DFT results

r2SCAN+U+rVV10 run on BaVS3 (Cmcm) finished: magnetization M = 0.00 μB per atom
DFT (r2SCAN) run on NiMnO3 (R3c) finished: magnetization M = 0.20 μB per atom [lab value: NiMnO3 (R-3): saturation moment per atom 0.088 μB (298 K, room temperature, not ground state)]
r2SCAN+U run on NiScRhO5 (Cc) finished: heat of formation = -1.82 eV/atom
r2SCAN+rVV10 run on Ru2WO7 (P21/c) finished: volume = 11.1 Å³/atom